Calculated properties

WAl5 [R32] (+2% biaxial strain in the (10-10) plane) was studied in HSE06, where its atomic volume equals 15.6 Å³ per atom.

monoclinic Sc<sub>4</sub>AgZn<sub>2</sub>Al [C2/m] (atomic ordering with C2/m symmetry) was studied in BEEF-vdW (remark: doubtful: it includes the strain energy of another functional's geometry), where its E<sub>form</sub> equals -0.35 eV/atom.

monoclinic Zr<sub>2</sub>PtCo [P2<sub>1</sub>/m] was studied in r²SCAN, where its atomic volume equals 17.7 Å³ per atom.

monoclinic In<sub>5</sub>GaN<sub>5</sub>As [Cm] was studied in PBEsol, where its atomic volume equals 16.4 Å³ per atom.